Calculations on the reaction Ta(CH3)2* + H* → Ta(CH3)* + CH4* on Al-terminated Al3Ta(110) precovered with 17.9 Ta per nm² (1.4 nm² cell) with rev-vdW-DF2 (remark: the barrier may be too high, as the path starts above the reactants' lowest state; a lower path, on which other bonds change too, may exist; the barrier may be too low, as DFT didn't follow the whole path; DFT didn't follow the whole path) yield a tantalum-carbon distance in the activated complex (bond being broken) of 2.39 Å, a length of the forming C-H bond in the transition state of 1.48 Å, a ν_imag of the transition state (magnitude, slab frozen) of 1116 1/cm, a net adsorbate charge at the transition state from Bader analysis of -0.48 e and a ZPE correction to the forward barrier of 0.00 eV.